DFT results

## Hf2TaSe6, free-standing 2D crystal, +0.8% biaxial strain in its plane
LDA results
WF: 5.20 eV

## ZrSeTe, free-standing 2D crystal
PBEsol results
WF: 4.93 eV

## MoVS4, free-standing 2D crystal, +2% uniaxial strain in its plane, at right angles to a shortest lattice vector
PBEsol results
WF: 6.02 eV

## Au3Ga3Se4Te2, sheet, on the lattice of In3Ga3Se4Te2
PBE results
remark: doubtful
WF: 5.41 eV

## MoReS2Te2, free-standing 2D crystal, -1.2% uniaxial strain along a shortest lattice vector
PBEsol results
remark: doubtful
WF: 3.77 eV

## niobium dioxide, free-standing 2D crystal
PBE results
WF: 7.01 eV

## GeGa2Te4, free-standing 2D crystal
PBE results
remark: doubtful
WF: 4.91 eV

## ordered ReS0.5Se1.5, free-standing 2D crystal
PBE results
remark: doubtful
WF: 3.96 eV